Calculated properties

Crystal, System, Theory, Remark, Distance from the attacked C to the double bond's other C [Å], Distance from the attacked C to the molecule's F [Å], Distance from the molecule's F to the transferred H [Å], Distance from the double bond's other C to the transferred H [Å]
"hydrogenated amorphous carbon (a-C:H, 36 at.% H, C96H54 cell)", "reaction C=C + HF → C(F)-CH of one molecule with one C=C bond, at one 1.34 Å bond picked as typical, with the attacked C bonded to 3 C, and the double bond's other C to 1 H and 2 C at angles of 118° and 118° to the bond, with the molecule beside it, before it reacts", r2SCAN+rVV10, the glass is a bond-switching model, 1.33, 2.54, 0.99, 2.66